Q: What does r²SCAN give for Hf₂TaPt₉ in No. 123?
A: The intensity reflection coefficient at 450 nm is 58 %, the intensity reflection coefficient at 550 nm is 52 %, the intensity reflection coefficient at 633 nm is 55 % and the intensity reflection coefficient at 650 nm is 55 %.